Relaxed structures from a DFT study of interstitial H near the interface of SiO2 on 4H-SiC(11-20)

They can include metastable forms and reference structures, such as a clean host or a free molecule. Learned potentials proposed many of the starting structures, and made any amorphous part.

A periodic cell (C80H5O57Si106, net moment 1 μB), relaxed in r2SCAN:
248
Lattice="10.6618 0 0 0 10.0772 0 0.455 0.5969 26.1351" pbc="T T T"
C 8.114 2.116 0.507
Si 2.815 0.159 0.607
C 2.833 2.08 0.574
C 4.563 7.08 0.646
Si 6.354 7.626 0.647
C 6.43 9.521 0.6
Si 8.13 0.214 0.698
Si 4.583 5.19 0.701
C 10.061 7.224 0.726
C 1.096 9.517 0.741
Si 1.03 2.637 0.755
Si 6.341 2.727 0.753
C 0.944 4.533 0.757
C 6.348 4.599 0.797
Si 9.932 5.355 0.766
Si 1.186 7.673 0.872
Si 5.459 0.153 2.147
Si 9.031 2.733 2.122
Si 0.137 0.175 2.209
C 5.473 2.041 2.243
C 0.13 2.059 2.248
Si 3.708 2.672 2.171
C 3.696 4.555 2.22
C 7.281 7.111 2.206
Si 3.731 7.715 2.236
Si 9.058 7.774 2.219
C 3.686 9.62 2.181
C 9.025 9.661 2.214
C 9.038 4.624 2.25
Si 1.923 5.166 2.266
Si 7.261 5.226 2.29
C 1.994 7.036 2.354
Si 2.812 0.17 3.734
Si 8.139 0.199 3.745
C 2.805 2.062 3.726
C 8.145 2.091 3.707
Si 6.391 7.735 3.75
C 1.038 9.613 3.749
C 6.368 9.619 3.711
Si 1.023 2.684 3.779
Si 6.363 2.685 3.769
C 1.029 4.565 3.793
C 6.362 4.575 3.796
Si 4.59 5.202 3.762
Si 9.923 5.216 3.789
C 4.623 7.102 3.76
C 9.927 7.118 3.769
Si 1.048 7.723 3.806
Si 0.144 0.174 5.293
Si 5.476 0.17 5.273
C 0.14 2.063 5.312
C 5.476 2.063 5.304
Si 3.696 2.687 5.279
Si 9.029 2.697 5.28
C 3.701 4.577 5.294
C 9.033 4.584 5.316
Si 1.926 5.206 5.312
Si 7.258 5.21 5.319
C 1.934 7.103 5.329
C 7.265 7.108 5.296
Si 3.712 7.726 5.294
Si 9.035 7.737 5.303
C 3.7 9.615 5.279
C 9.024 9.629 5.287
Si 2.809 0.17 6.824
Si 8.139 0.175 6.83
C 2.806 2.062 6.821
C 8.139 2.07 6.828
Si 1.03 2.693 6.85
Si 6.362 2.689 6.845
C 1.04 4.579 6.839
C 6.372 4.578 6.85
Si 4.598 5.202 6.829
Si 9.928 5.212 6.848
C 4.598 7.1 6.829
C 9.926 7.11 6.841
Si 1.038 7.735 6.846
Si 6.372 7.729 6.831
C 1.03 9.622 6.836
C 6.363 9.617 6.822
C 5.474 2.062 8.388
C 10.798 2.068 8.396
Si 3.697 2.684 8.36
Si 9.025 2.694 8.38
C 3.718 4.562 8.354
C 9.035 4.582 8.383
Si 1.945 5.216 8.371
Si 7.263 5.209 8.383
C 1.925 7.116 8.378
C 7.264 7.105 8.37
Si 3.708 7.729 8.365
Si 9.037 7.73 8.377
C 3.696 9.617 8.369
C 9.025 9.62 8.373
Si 5.475 10.247 8.37
Si 10.798 10.258 8.375
C 2.797 2.063 9.9
C 8.133 2.064 9.924
Si 6.355 2.689 9.934
C 1.003 4.548 9.88
C 6.385 4.576 9.922
Si 4.601 5.211 9.897
Si 9.918 5.208 9.922
C 4.614 7.108 9.892
C 9.933 7.105 9.919
Si 6.387 7.731 9.907
Si 1.032 7.766 9.903
C 1.017 9.642 9.923
C 6.361 9.619 9.915
Si 2.802 10.25 9.909
Si 8.136 10.246 9.915
Si 1.018 2.677 9.953
Si 2.224 5.411 10.936
Si 3.67 2.665 11.442
C 7.287 7.098 11.444
C 1.946 7.152 11.438
Si 3.735 7.745 11.421
C 5.452 2.063 11.482
C 10.781 2.073 11.531
Si 9.01 2.683 11.47
C 3.758 4.534 11.462
C 9.047 4.572 11.47
Si 7.262 5.2 11.468
Si 9.058 7.723 11.464
C 3.69 9.62 11.454
C 9.014 9.612 11.457
Si 10.787 10.248 11.483
Si 5.458 10.254 11.454
H 1.677 4.725 12.502
C 2.728 2.025 12.931
C 4.646 7.032 12.902
C 8.082 2.034 13.002
Si 6.328 2.68 13.044
C 6.377 4.563 13.033
Si 4.593 5.155 13.023
Si 9.929 5.206 13.012
C 9.958 7.086 13.014
Si 1.077 7.707 13.026
Si 6.386 7.727 12.957
C 1 9.593 13.024
C 6.306 9.618 12.991
Si 2.767 10.22 12.997
Si 8.085 10.212 12.991
Si 0.99 2.646 13.134
C 0.989 4.511 13.322
Si 3.855 7.661 14.408
Si 3.564 2.585 14.456
Si 8.957 2.7 14.467
C 9.025 4.586 14.522
Si 7.28 5.281 14.52
C 7.255 7.139 14.507
Si 9.013 7.674 14.54
C 3.717 9.503 14.486
C 8.976 9.524 14.472
Si 10.683 10.17 14.539
C 5.351 2.026 14.574
C 10.688 1.971 14.631
C 3.719 4.49 14.624
C 2.074 7.173 14.557
Si 5.447 10.206 14.586
Si 1.976 5.299 14.748
H 8.484 9.904 15.376
H 2.861 2.069 15.648
O 4.756 7.249 15.746
O 3.045 9.474 15.807
O 6.197 9.45 15.843
O 5.473 2.674 15.892
O 6.43 4.995 15.886
O 9.676 6.904 15.879
O 0.541 9.421 15.893
O 8.416 2.304 15.983
O 0.305 2.423 16.021
Si 4.989 4.264 16.013
O 0.956 5.09 16.002
Si 9.994 5.295 15.981
Si 6.295 7.803 15.982
Si 1.784 8.387 15.978
Si 9.64 2.774 16.971
O 9.538 4.391 17.263
O 4.351 4.597 17.446
O 6.945 7.469 17.435
O 1.679 7.588 17.365
O 9.644 2.017 18.362
Si 7.178 8.104 18.922
Si 4.561 4.261 19.004
Si 1.746 7.775 18.963
O 8.623 8.853 18.974
O 3.326 8.013 19.228
O 5.874 9.043 19.152
O 4.001 2.797 19.301
O 6.132 4.295 19.359
O 0.647 8.905 19.361
O 3.723 10.412 19.617
O 1.41 6.455 19.849
Si 9.307 2.079 19.938
O 3.765 5.308 19.915
Si 4.423 9.007 19.86
Si 9.848 9.184 20.008
Si 3.304 1.72 20.249
O 1.712 1.964 20.247
O 7.758 2.415 20.194
O 7.21 7.062 20.151
O 9.694 0.632 20.494
O 10.171 3.184 20.734
Si 6.876 3.676 20.66
Si 2.476 5.686 20.808
Si 0.996 2.955 21.306
O 7.749 4.843 21.337
O 1.758 4.375 21.401
O 9.736 8.359 21.383
O 4.613 8.632 21.419
Si 7.186 6.329 21.594
O 3.719 1.754 21.808
O 5.788 3.246 21.752
O 3.026 6.597 22.035
O 5.665 6.334 22.163
Si 4.423 7.35 22.387
Si 5.003 2.19 22.667
O 8.116 6.982 22.744
O 1.019 2.277 22.786
Si 8.999 8.332 22.815
O 5.921 0.914 22.968
O 8.009 9.567 23.117
Si 7.211 0.654 23.907
O 8.094 2.02 23.912
O 4.434 7.882 23.907
O 4.543 2.877 24.041
O 10.055 3.77 24.036
O 10.147 8.268 23.96
Si 0.87 3.123 24.155
O 2.237 4.011 24.326
O 7.604 4.556 24.421
Si 8.657 3.299 24.732
Si 3.649 3.661 25.114
Si 3.977 8.35 25.371
Si 10.315 8.977 25.394
O 6.49 10.468 25.365
O 4.331 5.092 25.514
Si 7.779 5.794 25.487
O 7.46 7.418 25.451
O 0.982 9.953 25.512
O 3.885 9.99 25.468
O 9.162 10.113 25.511
O 0.769 2.447 25.628
H 6.026 2.88 25.727
O 9.389 5.652 25.663
O 2.487 7.743 25.689
H 1.923 5.525 26.019

A periodic cell (C80H5O57Si106, charge +1), relaxed in HSE06:
248
Lattice="10.6618 0 0 0 10.0772 0 0.455 0.5969 26.1351" pbc="T T T"
C 8.111 2.105 0.533
Si 2.808 0.143 0.624
C 2.835 2.066 0.586
C 6.424 9.51 0.613
Si 8.125 0.201 0.721
Si 4.58 5.179 0.73
C 4.559 7.067 0.666
C 10.059 7.211 0.746
Si 6.351 7.611 0.667
Si 1.032 2.625 0.767
Si 6.338 2.716 0.774
C 0.942 4.521 0.781
C 6.343 4.586 0.829
Si 9.93 5.343 0.792
C 1.088 9.504 0.753
Si 1.184 7.66 0.894
Si 9.027 2.718 2.136
Si 5.455 0.137 2.158
Si 0.134 0.16 2.222
Si 3.705 2.656 2.183
C 3.691 4.54 2.245
C 7.279 7.097 2.225
Si 9.055 7.761 2.234
C 3.681 9.605 2.197
C 9.023 9.647 2.232
C 0.126 2.044 2.258
C 5.468 2.025 2.259
C 9.034 4.609 2.272
Si 1.919 5.15 2.286
Si 7.258 5.214 2.312
Si 3.727 7.702 2.251
C 1.992 7.02 2.376
Si 2.807 0.156 3.743
C 2.799 2.047 3.737
C 8.138 2.076 3.717
C 6.363 9.604 3.722
Si 8.133 0.184 3.754
Si 1.018 2.668 3.785
Si 6.356 2.67 3.777
C 1.022 4.549 3.813
C 6.354 4.56 3.814
Si 4.585 5.188 3.779
Si 9.918 5.202 3.801
C 4.62 7.087 3.776
C 9.924 7.103 3.783
Si 1.043 7.708 3.82
Si 6.386 7.721 3.761
C 1.035 9.597 3.762
Si 0.138 0.155 5.297
Si 5.469 0.155 5.274
C 0.131 2.045 5.316
C 5.467 2.047 5.311
Si 3.69 2.671 5.283
Si 9.021 2.681 5.28
C 3.692 4.561 5.316
C 9.022 4.567 5.324
Si 1.92 5.191 5.324
Si 7.248 5.197 5.328
C 1.93 7.086 5.346
C 7.261 7.092 5.308
Si 3.706 7.712 5.301
Si 9.03 7.722 5.308
C 3.695 9.601 5.289
C 9.02 9.612 5.295
Si 2.803 0.156 6.824
Si 8.132 0.161 6.826
C 2.798 2.05 6.828
C 8.128 2.053 6.827
Si 1.021 2.672 6.843
Si 6.352 2.675 6.841
Si 4.584 5.195 6.845
Si 9.914 5.197 6.844
C 4.592 7.089 6.839
C 9.921 7.093 6.847
Si 6.365 7.717 6.832
C 1.027 9.602 6.842
C 6.357 9.604 6.825
C 1.025 4.561 6.853
C 6.356 4.564 6.86
Si 1.035 7.715 6.859
C 10.789 2.049 8.386
C 5.458 2.052 8.384
Si 3.683 2.674 8.362
Si 9.013 2.675 8.364
C 3.69 4.563 8.387
C 9.02 4.564 8.375
Si 1.917 5.193 8.371
Si 7.246 5.198 8.38
C 1.928 7.087 8.396
C 7.256 7.093 8.374
Si 3.701 7.715 8.363
Si 9.03 7.717 8.371
C 3.69 9.603 8.37
C 9.02 9.605 8.37
Si 5.465 10.236 8.36
Si 10.795 10.233 8.372
C 2.789 2.051 9.901
C 8.113 2.05 9.905
Si 1.012 2.669 9.917
Si 6.341 2.678 9.917
C 1.025 4.56 9.902
C 6.35 4.567 9.922
Si 4.584 5.199 9.915
Si 9.912 5.196 9.892
C 4.597 7.092 9.897
C 9.931 7.09 9.91
Si 1.04 7.714 9.919
Si 6.372 7.721 9.899
C 1.024 9.6 9.918
C 6.35 9.609 9.907
Si 2.798 10.234 9.901
Si 8.127 10.234 9.897
Si 3.672 2.679 11.427
Si 8.992 2.671 11.432
C 9.002 4.562 11.416
Si 1.934 5.198 11.404
Si 7.24 5.202 11.439
C 7.289 7.097 11.433
Si 3.715 7.716 11.415
Si 9.059 7.724 11.437
C 3.686 9.605 11.448
C 9.011 9.604 11.44
Si 10.785 10.22 11.445
Si 5.453 10.251 11.436
C 10.756 2.029 11.463
C 5.445 2.066 11.472
C 3.699 4.564 11.477
C 1.943 7.088 11.469
C 0.949 4.507 12.826
C 2.737 2.052 12.923
Si 9.891 5.218 12.908
C 4.664 7.062 12.899
Si 6.409 7.748 12.939
C 8.082 2.046 12.981
Si 0.983 2.644 12.986
Si 6.329 2.696 13.017
C 6.38 4.581 13.024
Si 4.605 5.192 13.009
C 9.971 7.095 12.99
Si 1.087 7.721 13.013
C 1.019 9.602 13.008
C 6.321 9.636 12.972
Si 2.781 10.243 12.974
Si 8.099 10.223 12.967
H 1.431 4.79 13.755
Si 8.981 2.728 14.421
Si 3.925 7.764 14.388
Si 3.555 2.613 14.461
C 9.065 4.612 14.46
Si 7.31 5.314 14.491
C 7.281 7.171 14.495
Si 9.042 7.701 14.505
C 3.743 9.586 14.478
C 9.007 9.553 14.451
Si 10.705 10.224 14.495
C 10.72 2.039 14.554
C 5.356 2.072 14.555
C 2.144 7.287 14.609
Si 5.479 10.253 14.552
C 3.783 4.54 14.667
Si 2.326 5.576 15.138
H 8.513 9.926 15.355
H 2.876 2.129 15.675
O 4.79 7.319 15.734
O 9.751 6.928 15.822
O 6.233 9.504 15.806
O 3.105 9.591 15.793
O 8.476 2.343 15.948
O 0.353 2.48 15.924
O 5.549 2.681 15.857
O 6.501 5.019 15.881
O 1.024 5.082 15.893
Si 10.034 5.323 15.898
O 0.584 9.533 15.874
Si 5.094 4.253 16.034
Si 6.337 7.863 15.972
Si 1.84 8.538 16.005
Si 9.712 2.81 16.916
O 9.631 4.432 17.189
O 4.395 4.602 17.429
O 6.976 7.532 17.42
O 1.734 7.683 17.357
O 9.735 2.081 18.315
Si 7.191 8.138 18.928
Si 4.571 4.285 19.01
Si 1.758 7.832 18.978
O 8.63 8.887 18.983
O 5.879 9.06 19.156
O 4.006 2.826 19.289
O 3.329 8.065 19.255
O 6.132 4.331 19.366
O 0.643 8.941 19.35
O 3.754 10.455 19.628
O 1.416 6.491 19.818
Si 9.352 2.138 19.887
O 3.748 5.346 19.866
Si 4.439 9.046 19.886
Si 9.851 9.232 20.013
O 7.803 2.485 20.1
O 7.222 7.075 20.129
Si 3.325 1.757 20.263
O 1.737 2.001 20.259
O 9.709 0.689 20.446
Si 6.906 3.701 20.646
O 10.204 3.232 20.703
Si 2.48 5.725 20.788
Si 1.014 2.998 21.307
O 7.759 4.874 21.327
O 1.771 4.419 21.388
O 9.753 8.437 21.401
O 4.625 8.672 21.439
Si 7.197 6.359 21.582
O 5.85 3.223 21.741
O 3.747 1.801 21.812
O 3.04 6.635 22.003
O 5.676 6.373 22.146
Si 4.431 7.378 22.392
Si 5.033 2.214 22.68
O 8.132 7.016 22.716
O 1.022 2.325 22.783
Si 9.008 8.364 22.827
O 5.923 0.929 23.009
O 8.008 9.582 23.143
Si 7.214 0.661 23.944
O 4.418 7.875 23.921
O 8.099 2.02 23.952
O 4.562 2.923 24.037
O 10.147 8.276 23.975
O 10.053 3.769 24.068
Si 0.871 3.135 24.173
O 2.239 4.013 24.354
O 7.604 4.549 24.456
Si 8.661 3.298 24.768
Si 3.654 3.661 25.131
Si 3.969 8.337 25.39
Si 10.313 8.969 25.417
O 6.496 10.464 25.398
O 4.326 5.086 25.549
Si 7.777 5.779 25.524
O 7.455 7.398 25.478
O 0.975 9.943 25.548
O 3.882 9.973 25.492
O 9.157 10.099 25.539
O 0.777 2.441 25.636
H 6.021 2.877 25.744
O 9.384 5.635 25.698
O 2.482 7.732 25.714
H 1.92 5.517 26.045

A periodic cell (C80H5O57Si106, net moment 1 μB), relaxed in HSE06:
248
Lattice="10.6618 0 0 0 10.0772 0 0.455 0.5969 26.1351" pbc="T T T"
C 8.11 2.105 0.534
Si 2.808 0.141 0.625
C 2.831 2.065 0.587
C 6.423 9.51 0.618
Si 8.123 0.201 0.726
Si 4.578 5.178 0.731
C 4.557 7.066 0.664
C 10.058 7.211 0.748
Si 6.349 7.611 0.67
Si 1.028 2.623 0.765
Si 6.336 2.717 0.775
C 0.939 4.519 0.779
C 6.341 4.586 0.829
Si 9.928 5.342 0.794
C 1.087 9.503 0.753
Si 1.183 7.659 0.896
Si 9.025 2.717 2.139
Si 5.454 0.136 2.162
Si 0.133 0.159 2.224
Si 3.702 2.654 2.185
C 3.689 4.538 2.244
C 7.278 7.096 2.225
Si 9.053 7.76 2.237
C 3.68 9.604 2.195
C 9.022 9.646 2.233
C 0.123 2.042 2.255
C 5.465 2.024 2.257
C 9.032 4.608 2.271
Si 1.917 5.148 2.286
Si 7.256 5.213 2.314
Si 3.725 7.701 2.252
C 1.991 7.018 2.375
Si 2.805 0.154 3.745
C 2.796 2.046 3.735
C 8.135 2.075 3.715
C 6.361 9.603 3.722
Si 8.131 0.182 3.757
Si 1.015 2.666 3.786
Si 6.353 2.669 3.779
C 1.02 4.548 3.81
C 6.352 4.559 3.812
Si 4.582 5.186 3.781
Si 9.916 5.2 3.803
C 4.618 7.086 3.774
C 9.922 7.101 3.782
Si 1.041 7.706 3.822
Si 6.385 7.719 3.764
C 1.033 9.595 3.76
Si 0.136 0.153 5.301
Si 5.467 0.154 5.277
C 0.128 2.043 5.312
C 5.464 2.046 5.307
Si 3.686 2.67 5.285
Si 9.018 2.679 5.282
C 3.69 4.56 5.312
C 9.02 4.566 5.32
Si 1.917 5.189 5.326
Si 7.245 5.195 5.33
C 1.928 7.084 5.344
C 7.259 7.091 5.305
Si 3.704 7.71 5.304
Si 9.029 7.72 5.311
C 3.692 9.599 5.286
C 9.018 9.61 5.293
Si 8.13 0.158 6.829
C 2.795 2.048 6.823
C 8.125 2.051 6.821
Si 1.018 2.671 6.846
Si 6.349 2.673 6.843
C 1.022 4.559 6.847
Si 4.58 5.192 6.848
Si 9.912 5.195 6.845
C 4.589 7.087 6.836
C 9.919 7.091 6.844
Si 6.363 7.714 6.835
C 1.024 9.6 6.839
C 6.354 9.602 6.821
Si 2.801 10.231 6.828
C 6.353 4.562 6.855
Si 1.033 7.712 6.863
C 5.455 2.05 8.377
C 10.786 2.046 8.382
Si 3.679 2.673 8.365
Si 9.011 2.673 8.365
C 3.688 4.562 8.382
C 9.016 4.562 8.367
Si 1.914 5.19 8.373
Si 7.243 5.195 8.382
C 1.924 7.086 8.393
C 7.254 7.09 8.369
Si 3.698 7.712 8.369
Si 9.029 7.714 8.375
C 3.687 9.601 8.366
C 9.017 9.602 8.365
Si 5.462 10.233 8.362
Si 10.793 10.23 8.376
C 2.786 2.048 9.895
C 8.111 2.047 9.898
Si 1.009 2.669 9.922
Si 6.338 2.676 9.917
C 1.022 4.558 9.889
C 6.346 4.565 9.913
Si 4.578 5.195 9.921
Si 9.91 5.192 9.891
C 4.593 7.089 9.894
C 9.928 7.087 9.905
Si 1.038 7.71 9.93
Si 6.369 7.717 9.901
C 1.021 9.598 9.914
C 6.348 9.606 9.9
Si 2.794 10.232 9.905
Si 8.125 10.231 9.898
Si 3.666 2.681 11.429
Si 8.994 2.671 11.43
C 8.998 4.56 11.403
Si 1.922 5.191 11.41
Si 7.237 5.198 11.438
C 7.284 7.094 11.426
Si 3.707 7.708 11.423
Si 9.059 7.718 11.441
C 3.682 9.601 11.444
C 9.011 9.601 11.432
Si 5.447 10.248 11.434
C 10.759 2.031 11.465
C 5.44 2.063 11.459
C 3.692 4.563 11.468
C 1.938 7.083 11.467
Si 10.788 10.22 11.452
C 0.96 4.522 12.833
C 2.736 2.051 12.918
Si 9.904 5.209 12.9
C 4.651 7.055 12.901
Si 6.393 7.74 12.934
C 8.079 2.04 12.965
Si 0.991 2.674 12.996
Si 6.326 2.695 13.007
C 6.37 4.58 13.004
Si 4.58 5.177 13.032
C 9.969 7.09 12.981
Si 1.101 7.698 13.048
C 1.018 9.595 13.001
C 6.318 9.628 12.959
Si 2.778 10.245 12.978
Si 8.094 10.219 12.959
H 1.458 4.892 13.717
Si 8.974 2.729 14.407
C 9.037 4.606 14.429
Si 3.896 7.754 14.394
C 9.005 9.548 14.437
C 10.713 2.042 14.546
C 5.365 2.059 14.537
Si 3.565 2.641 14.45
Si 7.303 5.31 14.469
C 7.276 7.17 14.48
Si 9.038 7.694 14.493
C 3.746 9.587 14.475
Si 5.477 10.25 14.54
Si 10.701 10.23 14.477
C 2.129 7.285 14.635
C 3.805 4.529 14.662
H 8.512 9.924 15.341
Si 2.445 5.645 15.52
H 2.894 2.123 15.656
O 0.952 5.032 15.731
O 4.8 7.333 15.728
O 5.597 2.658 15.835
Si 10.023 5.312 15.849
O 9.719 6.921 15.815
O 6.246 9.509 15.794
O 3.111 9.62 15.792
O 8.468 2.335 15.932
O 0.343 2.438 15.932
O 6.526 5.013 15.873
O 0.582 9.567 15.864
Si 5.12 4.229 15.997
Si 6.341 7.868 15.955
Si 1.839 8.565 15.981
Si 9.701 2.81 16.897
O 9.618 4.429 17.159
O 4.479 4.527 17.433
O 6.981 7.548 17.415
O 1.694 7.77 17.373
O 9.704 2.089 18.309
Si 7.202 8.143 18.919
Si 4.605 4.267 19.007
Si 1.762 7.856 18.978
O 8.643 8.893 18.991
O 5.891 9.066 19.171
O 4.088 2.796 19.327
O 3.344 8.044 19.265
O 6.15 4.371 19.422
O 0.668 8.969 19.407
O 3.731 10.435 19.644
O 3.729 5.312 19.836
O 1.413 6.506 19.809
Si 9.347 2.148 19.879
Si 4.445 9.038 19.885
Si 9.859 9.248 20.022
O 7.801 2.488 20.134
O 7.24 7.08 20.129
O 1.761 2.036 20.249
Si 3.343 1.752 20.27
O 9.709 0.705 20.454
O 10.208 3.243 20.688
Si 6.917 3.711 20.681
Si 2.481 5.73 20.761
Si 1.017 3.018 21.293
O 1.758 4.444 21.395
O 7.78 4.879 21.362
O 9.749 8.451 21.411
O 4.637 8.676 21.444
Si 7.207 6.366 21.58
O 3.751 1.79 21.826
O 5.863 3.231 21.781
O 3.054 6.631 21.981
O 5.686 6.376 22.145
Si 4.437 7.377 22.384
Si 5.034 2.21 22.692
O 8.131 7.025 22.725
O 1.021 2.338 22.771
Si 9.008 8.37 22.832
O 5.922 0.923 23.02
O 8.01 9.586 23.156
O 4.412 7.866 23.918
Si 7.213 0.663 23.951
O 8.098 2.022 23.957
O 10.147 8.277 23.981
O 4.556 2.909 24.052
O 10.052 3.771 24.069
Si 0.871 3.139 24.165
O 2.239 4.017 24.353
O 7.604 4.549 24.459
Si 8.66 3.3 24.772
Si 3.649 3.66 25.136
Si 3.967 8.333 25.387
Si 10.311 8.97 25.422
O 6.494 10.468 25.405
O 4.325 5.085 25.549
Si 7.775 5.781 25.526
O 7.453 7.399 25.48
O 0.974 9.943 25.548
O 3.879 9.97 25.49
O 9.156 10.1 25.543
O 0.779 2.441 25.628
H 6.022 2.88 25.743
O 9.383 5.638 25.697
O 2.479 7.732 25.713
H 1.917 5.516 26.043

A periodic cell (C80H5O57Si106, charge -1), relaxed in HSE06:
248
Lattice="10.6618 0 0 0 10.0772 0 0.455 0.5969 26.1351" pbc="T T T"
C 8.102 2.112 0.542
Si 2.799 0.148 0.635
C 2.824 2.072 0.594
C 6.414 9.517 0.624
Si 8.116 0.207 0.734
Si 4.57 5.185 0.738
C 4.548 7.073 0.668
Si 6.341 7.617 0.678
Si 1.022 2.632 0.779
Si 6.329 2.723 0.785
C 0.933 4.528 0.791
C 6.335 4.593 0.836
Si 9.921 5.349 0.805
C 10.049 7.218 0.752
C 1.077 9.51 0.759
Si 1.173 7.667 0.904
Si 5.447 0.143 2.172
Si 0.125 0.167 2.235
Si 3.695 2.662 2.196
Si 9.018 2.725 2.152
C 3.682 4.547 2.249
C 7.27 7.104 2.23
Si 9.046 7.768 2.247
C 3.672 9.612 2.201
C 9.014 9.654 2.24
C 5.458 2.031 2.265
C 0.117 2.051 2.267
C 9.026 4.616 2.28
Si 1.91 5.157 2.301
Si 7.249 5.221 2.325
Si 3.718 7.708 2.26
C 1.983 7.027 2.381
C 2.79 2.054 3.742
C 8.13 2.084 3.724
C 6.354 9.612 3.729
Si 2.798 0.162 3.756
Si 8.125 0.191 3.77
Si 1.009 2.675 3.802
Si 6.348 2.677 3.792
C 1.015 4.557 3.823
C 6.347 4.568 3.82
Si 4.576 5.195 3.791
Si 9.91 5.209 3.818
C 4.612 7.095 3.778
C 9.915 7.11 3.788
Si 1.035 7.715 3.833
Si 6.378 7.728 3.775
C 1.026 9.605 3.767
Si 0.131 0.164 5.315
Si 5.461 0.163 5.291
C 0.124 2.054 5.325
C 5.459 2.055 5.316
Si 3.681 2.679 5.297
Si 9.013 2.689 5.299
C 3.685 4.569 5.315
C 9.016 4.576 5.332
Si 1.912 5.198 5.347
Si 7.241 5.203 5.344
C 1.922 7.094 5.349
C 7.253 7.1 5.311
Si 3.699 7.719 5.315
Si 9.023 7.729 5.324
C 3.686 9.608 5.292
C 9.011 9.621 5.301
Si 2.795 0.163 6.84
Si 8.124 0.169 6.845
C 2.79 2.057 6.828
C 8.121 2.062 6.834
C 4.585 7.095 6.839
Si 6.357 7.723 6.848
C 1.018 9.611 6.846
C 6.349 9.611 6.829
Si 1.013 2.683 6.867
Si 6.344 2.683 6.86
C 1.021 4.571 6.868
C 6.351 4.572 6.864
Si 4.576 5.201 6.856
Si 9.91 5.205 6.867
C 9.914 7.102 6.85
Si 1.029 7.722 6.875
C 5.453 2.058 8.387
C 10.783 2.063 8.398
Si 3.674 2.682 8.376
Si 9.01 2.688 8.386
C 3.685 4.57 8.375
C 9.019 4.575 8.386
Si 1.91 5.2 8.416
Si 7.246 5.204 8.4
C 1.919 7.098 8.393
C 7.249 7.099 8.374
Si 3.693 7.717 8.38
Si 9.023 7.725 8.389
C 3.682 9.606 8.37
C 9.011 9.615 8.374
Si 5.455 10.242 8.379
Si 10.787 10.248 8.392
C 2.778 2.047 9.891
C 8.112 2.06 9.914
Si 6.338 2.686 9.937
C 1.031 4.581 9.946
C 6.356 4.573 9.92
Si 4.581 5.19 9.919
Si 9.921 5.203 9.924
C 4.589 7.09 9.894
C 9.92 7.1 9.91
Si 1.029 7.725 9.93
Si 6.361 7.721 9.915
C 1.008 9.616 9.92
C 6.342 9.612 9.909
Si 2.784 10.238 9.915
Si 8.117 10.244 9.915
Si 1.01 2.698 9.951
Si 3.668 2.672 11.422
C 3.708 4.525 11.411
C 9.009 4.577 11.435
C 1.922 7.113 11.448
C 7.279 7.103 11.431
Si 3.704 7.712 11.434
C 3.676 9.604 11.446
C 9.002 9.618 11.442
C 5.444 2.059 11.471
C 10.761 2.067 11.491
Si 8.995 2.692 11.456
Si 1.958 5.216 11.533
Si 7.231 5.204 11.469
Si 9.047 7.729 11.451
Si 5.441 10.251 11.451
Si 10.775 10.255 11.463
C 2.729 2.035 12.903
Si 9.927 5.216 12.948
C 4.67 7.068 12.899
Si 6.39 7.747 12.947
C 8.078 2.054 12.986
Si 0.999 2.714 13.045
Si 6.318 2.709 13.03
C 1.007 4.57 13.01
C 6.34 4.587 13.009
Si 4.48 5.186 13.017
C 9.949 7.107 12.984
Si 1.072 7.751 13.009
C 0.991 9.628 12.998
C 6.311 9.636 12.976
Si 2.762 10.237 12.984
Si 8.082 10.235 12.975
H 2.864 5.815 13.064
Si 3.569 2.584 14.436
Si 8.973 2.745 14.431
Si 3.852 7.704 14.392
C 8.986 9.555 14.45
C 9.019 4.621 14.464
Si 7.263 5.301 14.48
Si 2.048 5.355 14.454
C 7.261 7.165 14.496
C 2.06 7.263 14.544
Si 9.021 7.697 14.507
C 3.717 9.546 14.486
Si 10.688 10.227 14.499
C 5.368 2.038 14.56
C 10.712 2.039 14.578
C 3.748 4.446 14.629
Si 5.45 10.23 14.563
H 8.49 9.93 15.352
H 2.883 2.026 15.619
O 0.993 5.087 15.718
O 4.755 7.297 15.736
O 9.713 6.936 15.828
O 3.058 9.516 15.795
O 6.21 9.479 15.819
O 5.529 2.663 15.864
O 6.425 5.012 15.856
Si 10.066 5.33 15.856
Si 1.777 8.451 15.949
O 0.555 9.512 15.869
O 0.351 2.438 15.961
O 8.472 2.364 15.966
Si 5.004 4.239 15.983
Si 6.292 7.833 15.954
Si 9.718 2.841 16.913
O 9.667 4.457 17.184
O 4.387 4.565 17.435
O 6.929 7.518 17.427
O 1.666 7.669 17.355
O 9.708 2.12 18.33
Si 1.726 7.811 18.946
Si 7.157 8.134 18.91
Si 4.562 4.269 18.99
O 8.599 8.884 18.99
O 5.85 9.064 19.172
O 4.059 2.79 19.322
O 3.303 8.029 19.255
O 6.115 4.357 19.401
O 0.627 8.929 19.373
O 3.683 10.424 19.645
O 1.388 6.487 19.829
Si 9.329 2.146 19.887
O 3.715 5.294 19.88
Si 4.399 9.026 19.872
Si 9.831 9.232 20.001
O 7.78 2.486 20.14
O 7.196 7.088 20.139
Si 3.317 1.749 20.266
O 1.735 2.037 20.266
O 9.688 0.691 20.438
O 10.176 3.223 20.738
Si 6.886 3.712 20.662
Si 2.455 5.72 20.782
Si 0.995 3.01 21.318
O 1.728 4.439 21.427
O 7.744 4.883 21.351
O 9.729 8.452 21.405
O 4.595 8.667 21.436
Si 7.178 6.37 21.582
O 3.738 1.782 21.823
O 5.841 3.235 21.775
O 3.025 6.623 22.005
O 5.662 6.38 22.165
Si 4.408 7.378 22.388
Si 5.016 2.213 22.687
O 8.113 7.027 22.724
O 1.016 2.326 22.796
Si 8.992 8.372 22.827
O 5.91 0.932 23.024
O 7.995 9.59 23.16
O 4.393 7.881 23.92
Si 7.202 0.669 23.955
O 8.089 2.027 23.964
O 4.538 2.913 24.049
O 10.13 8.285 23.981
O 10.045 3.773 24.078
Si 0.863 3.14 24.18
O 2.228 4.023 24.365
O 7.598 4.556 24.465
Si 8.652 3.304 24.781
Si 3.642 3.664 25.142
Si 3.957 8.342 25.393
Si 10.3 8.975 25.424
O 6.485 10.473 25.409
Si 7.769 5.786 25.535
O 7.446 7.405 25.486
O 3.869 9.978 25.497
O 9.146 10.106 25.549
O 0.769 2.448 25.644
O 4.321 5.088 25.553
O 0.963 9.95 25.552
O 9.377 5.643 25.706
O 2.469 7.74 25.718
H 6.016 2.89 25.75
H 1.911 5.524 26.055
